[r2SCAN+rVV10] hydroxylated α-cristobalite SiO2(101) (single silanols, 4.9 OH/nm²), band of the Hf-O stretch of O bonded to C and Hf (mixed with the skeletal bend at O bonded to C and Hf; one mode per cell) at the reacting site after the step O-HfCl3* + glycol → O-HfCl2(OCH2CH2OH)* + HCl (earlier: HfCl4 binds at O-H and loses Cl as HCl), 1.6 nm² cell (remark: not checked against measurements; the product may have lower forms): per-cell infrared absorption intensity for light polarized normal to the surface = 2.9 km/mol